Computed values

crystal	case	method	remark	electron affinity (EA) based on the bulk conduction band edge, averaged over the top and bottom surfaces [eV]
a free-standing (010) film of 6 cation layers cut from monoclinic (P21/c) ZrO2	with 2 × (O replaced by 2 F) on each face per 27 Å² cell	HSE06 on r²SCAN+rVV10 geometries	not checked against measurements; the k-mesh can miss a band edge	4.65